PBEsol run on GaAl2P3 (P3m1), Zn substituting for Ga, 1 in 4 finished: computed largest eigenvalue gap in the neighborhood of the Fermi level = 1.225 eV, computed E_gap (HOMO-LUMO) = 0.000 eV
HSE06+D3(BJ) run on SnSiO4 (Cmmm, no. 65), neutral Si monovacancy (V_Si), 24-atom cell finished: computed largest eigenvalue gap in the neighborhood of the Fermi level = 2.871 eV, computed E_gap (HOMO-LUMO) = 0.000 eV, total spin moment ms of the cell = 3.999 μ_B, maximum site-projected spin moment = 0.551 μ_B
PBE0@PBE run on Rb2TeSe4 (C2/m), Nb substituting for Te, 25% Nb finished: computed largest eigenvalue gap in the neighborhood of the Fermi level = 1.231 eV, computed E_gap (HOMO-LUMO) = 1.231 eV, total spin moment ms of the cell = 1 μ_B, maximum site-projected spin moment = 0.671 μ_B
PBE0 run on W2SeTe3 (P3m1, no. 156), neutral Te antisite on the Se site (Te_Se), 24-atom cell finished: computed largest eigenvalue gap in the neighborhood of the Fermi level = 1.897 eV, computed E_gap (HOMO-LUMO) = 1.897 eV
AM05 run on WHfLi2O6 (R3, no. 146) finished: computed largest eigenvalue gap in the neighborhood of the Fermi level = 3.027 eV, computed E_gap (HOMO-LUMO) = 3.027 eV
PBE run on B6N5P (Cm, no. 8) finished: computed largest eigenvalue gap in the neighborhood of the Fermi level = 1.358 eV, computed E_gap (HOMO-LUMO) = 1.358 eV
PBE+D3(BJ) run on NaLiO (P63/mmc), neutral O interstitial, 24-atom cell finished: computed largest eigenvalue gap in the neighborhood of the Fermi level = 3.326 eV, computed E_gap (HOMO-LUMO) = 3.326 eV
PBEsol run on Cd2SSe (P-4m2, no. 115), neutral S monovacancy (V_S), under +3% of biaxial strain in the (001) plane, 32-atom cell finished: computed largest eigenvalue gap in the neighborhood of the Fermi level = 1.342 eV, computed E_gap (HOMO-LUMO) = 1.342 eV
HSE06 run on AlScMgO4 (R3m, no. 160), substitutional Zn impurity at the Al site (Zn_Al), 1 in 4 finished: computed largest eigenvalue gap in the neighborhood of the Fermi level = 4.630 eV, computed E_gap (HOMO-LUMO) = 0.333 eV, total spin moment ms of the cell = 1 μ_B, maximum site-projected spin moment = 0.329 μ_B
PBEsol run on ZrHf3O8 (P1, no. 1), neutral H interstitial (H_i), 36-atom cell finished: computed largest eigenvalue gap in the neighborhood of the Fermi level = 3.852 eV, computed E_gap (HOMO-LUMO) = 0.000 eV
HSE06@PBE run on ZrHfN2Cl2, substitutional In impurity at the Zr site (In_Zr) in a sheet, 1 in 4 finished: computed largest eigenvalue gap in the neighborhood of the Fermi level = 1.687 eV, computed E_gap (HOMO-LUMO) = 1.656 eV, total spin moment ms of the cell = 1 μ_B, maximum site-projected spin moment = 0.227 μ_B
HSE06 run on TiZr2HfO8 (C222, no. 21), neutral Hf antisite on the Zr site (Hf_Zr), 36-atom cell finished: computed largest eigenvalue gap in the neighborhood of the Fermi level = 4.629 eV, computed E_gap (HOMO-LUMO) = 4.629 eV
PBE run on alpha-quartz SiO2 (P3221), Ga substituting for Si, 1 in 9 finished: computed largest eigenvalue gap in the neighborhood of the Fermi level = 5.107 eV, computed E_gap (HOMO-LUMO) = 0.000 eV [experimental value: undoped SiO2 (quartz, P3121): band gap = 9.0 eV (approximate)]
r2SCAN run on Ge3Si3N8 (R3, no. 146) finished: computed largest eigenvalue gap in the neighborhood of the Fermi level = 3.612 eV, computed E_gap (HOMO-LUMO) = 3.612 eV
PW91 run on 21R-SiC finished: computed largest eigenvalue gap in the neighborhood of the Fermi level = 1.893 eV, computed E_gap (HOMO-LUMO) = 1.893 eV [experimental value: band gap = 2.85 eV (21R, indirect, exciton energy gap, free-exciton binding energy not added, low temperature, optical absorption and luminescence)]
PBEsol run on BaS (I4/mmm, no. 139), substitutional Sb impurity at the S site (Sb_S), under +1% of biaxial strain in the (001) plane, 6.25% Sb finished: computed largest eigenvalue gap in the neighborhood of the Fermi level = 1.069 eV, computed E_gap (HOMO-LUMO) = 0.000 eV [experimental value: undoped BaS (Fm-3m): band gap = 4.0 eV]